Computed values

crystal; symmetry; theory; result
Li2CsBS3; Pnma; r²SCAN shifted to the HSE06 gap; "refractive index na at 589 nm 1.92; n (E ∥ b, λ = 589 nm) 2.05; RI at 589 nm (along c) 1.92"
Ho2GeI2; R-3m; r²SCAN+rVV10; "magnitude of e²qQ/h at the I site 16.1 MHz; highest I NQR frequency 4.82 MHz"
LiRu2B2; P4/mbm; r2SCAN meta-GGA; "ε″ (interband, 0.5 eV) 25; ε″ (interband, 0.75 eV) 29; ε″ (interband, 1 eV) 20; ε″ (interband, 1.25 eV) 15; ε″ (interband, 1.5 eV) 22; ε″ (interband, 2 eV) 23"
CuSO4·3H2O; Cc; r2SCAN meta-GGA; net magnetization 0.1 μB per atom
C26H31N3O6; P1; r²SCAN+rVV10; "N 2p PDOS per atom integrated over occupied states 3.5; band center ε_2p − E_VBM of occupied N states -5.53 eV"
Al5Ag3; Cm; r2SCAN meta-GGA; "G-modulus 42.8 GPa; E 112 GPa; transverse contraction ratio 0.31; ρ 5.83 g/cc; incompressibility K 100 GPa; universal anisotropic index 0.39"
lanthanum tantalum oxynitride; P1; r²SCAN shifted to the HSE06 gap; "calculated E_onset − Eg 0.31 eV; direct absorption onset at α = 10 μm⁻¹ 2.81 eV; direct absorption coefficient at 589 nm 0.00 per μm; ideal solar cell efficiency for a 0.5 μm thick absorber with direct absorption only 10.6 %"
KNaLaTaO5; P4/nmm; r2SCAN meta-GGA; "Bader volume averaged over K sites 20.3 Å3; Bader volume averaged over Na sites 8.3 Å3; Bader volume averaged over La sites 17.9 Å3; Bader volume averaged over Ta sites 10.6 Å3; Bader volume averaged over O sites 16.4 Å3"
PdHf; Cmcm; r2SCAN meta-GGA; "σ_abs/V for a small spherical nanoparticle in water at λ = 400–700 nm 19 μm²/μm³; σ_abs/V for a small spherical nanoparticle in water at λ = 700–1350 nm 4.7 μm²/μm³"
C10H8Br2CdCl2N2; P2_1/c; r²SCAN+rVV10; "G-modulus 5.6 GPa; E 15.1 GPa; transverse contraction ratio 0.35; ρ 2.58 g/cc; incompressibility K 15.3 GPa; universal anisotropic index 3.5"
Sn5Ba; Immm; r2SCAN meta-GGA; "CIELAB lightness 88; a* coordinate in CIELAB color space 0.00; yellowness (b*) 0.00; C* value in CIELAB color space 1"
Pa2GeAs3; P-4m2; r2SCAN meta-GGA; "Bader volume averaged over Pa sites 20.1 Å3; Bader volume averaged over Ge sites 19.6 Å3; Bader volume averaged over As sites 23.7 Å3"
LaAsS; Pnma; r2SCAN meta-GGA; "CIELAB lightness 68; a* coordinate in CIELAB color space -2; yellowness (b*) -4; C* value in CIELAB color space 5"
In2Pd2SrBa; P-3m1; r2SCAN meta-GGA; "CIELAB lightness 84; a* coordinate in CIELAB color space -5; yellowness (b*) 21; C* value in CIELAB color space 22"
Sc2Ni2Au; P4/mbm; r2SCAN meta-GGA; "magnitude of e²qQ/h at the Ni site 26.0 MHz; highest Ni NQR frequency 13.0 MHz"
LaBiO2S; P21/m; HSE06 hybrid DFT; "calculated minimum direct band gap 3.69 eV; calculated band gap with SOC 3.03 eV; calculated minimum direct band gap with spin-orbit coupling 3.31 eV"
La3Te2S; C2/m; r²SCAN+rVV10; g(EF) 0.43 per eV per atom
MgNa2SiO4; Pc; r2SCAN meta-GGA; valence-band separation Ev1 − Ev2 0.01 eV
LaAl2CmO6; Imm2; HSE06 hybrid DFT; calculated energy gap 4.8 eV
Ca2Ir3CuSi4; P-4m2; r2SCAN meta-GGA; "zz component of the Ca electric-field-gradient tensor in its principal axis system 1.71 ×10²¹ V/m²; calcium electric field gradient (EFG) asymmetry parameter 0.36; magnitude of e²qQ/h at the Ca site 1.69 MHz; highest Ca NQR frequency 0.357 MHz; zz component of the Cu electric-field-gradient tensor in its principal axis system 3.84 ×10²¹ V/m²; copper electric field gradient (EFG) asymmetry parameter 0.00"
Tl3La2BiSe6; C2/m; r²SCAN+rVV10; "electron DOS mass mde 0.30 m₀; effective DOS Nc (T = 300 K) 4.1e+18 cm⁻³; CB1–CB2 separation 0.72 eV; mh* 0.48 m₀; hole density-of-states effective mass 0.48 m₀; Nv at 300 K 8.3e+18 cm⁻³"
NpLi2Cs2Se4; C2/m; r²SCAN+rVV10; ΔE to next VB (same spin) 0.02 eV
MnPd5Ag2; I4/mmm; r2SCAN meta-GGA; "ε1 at 633 nm -8.4; imaginary part of the dielectric function at 633 nm 20"
Rb3H2I; P-3m1; r²SCAN+rVV10; "zz component of the H electric-field-gradient tensor in its principal axis system -0.023 ×10²¹ V/m²; hydrogen electric field gradient (EFG) asymmetry parameter 0.00; magnitude of e²qQ/h at the H site 0.0016 MHz; highest H NQR frequency 0.0012 MHz; zz component of the I electric-field-gradient tensor in its principal axis system 9.89 ×10²¹ V/m²; iodine electric field gradient (EFG) asymmetry parameter 0.00"
GaPt2Ba; P6_3/mmc; r2SCAN meta-GGA; "ε1 at 633 nm -3.8; imaginary part of the dielectric function at 633 nm 8.3"
YAgRbCl5; C2/c; r²SCAN+rVV10; valence-band separation Ev1 − Ev2 0.08 eV
Ir2PuCa2; Immm; r2SCAN meta-GGA; "modulus of the Pu atomic spin moment with SO coupling 4.25 μ_B; modulus of the Ir atomic spin moment with SO coupling 0.27 μ_B"
CdEuSrO2Cl2; Cm; r2SCAN meta-GGA; net magnetization 1.0 μB per atom
AgRbCs2Cl4; Cmcm; r²SCAN + spin-orbit coupling; "valence-band spin splitting 0.00 meV; k-linear spin-splitting coefficient of the valence band 0.00 eV Å; conduction-band spin splitting Δc 0.00 meV; conduction band spin splitting parameter αc 0.00 eV Å"
C20H20N2O8; P-1; r²SCAN+rVV10; "electron effective mass me* at 11° to [1−10] 1.7 m₀; electron effective mass me* at 14° to [11−1] 5.3 m₀; electron effective mass me* at 15° to [101] 14 m₀"
ZnCu4NiMg2; P4/mmm; r2SCAN meta-GGA; "Bader volume averaged over Mg sites 5.2 Å3; Bader volume averaged over Ni sites 15.1 Å3; Bader volume averaged over Cu sites 15.8 Å3; Bader volume averaged over Zn sites 15.6 Å3"
NaAcS2O8; P-1; r²SCAN + spin-orbit coupling; "valence-band spin splitting 0.00 meV; k-linear spin-splitting coefficient of the valence band 0.00 eV Å; conduction-band spin splitting Δc 0.00 meV; conduction band spin splitting parameter αc 0.00 eV Å"